Calculated properties

Crystal  Case  Theory  Remark  Adsorption energy E$_{ads}$ (negative = exothermic) [eV]
EtSH adsorbed on amorphous SiO2 with 4.1 OH per nm²  intact molecule, surface coverage 0.69 nm^-2  CCSD(T)-corrected RPA+rSE//r²SCAN+rVV10  this method missed its lab check; one small patch, and a learned potential made the glass; the surface is metastable, as it has a lower form  -0.64